Calculated properties

Ga5IrRu4 [P4/mmm, no. 123] by DFT (r2SCAN) → C11 348 GPa, C12 169 GPa, C13 171 GPa, C33 351 GPa, C44 115 GPa, C66 118 GPa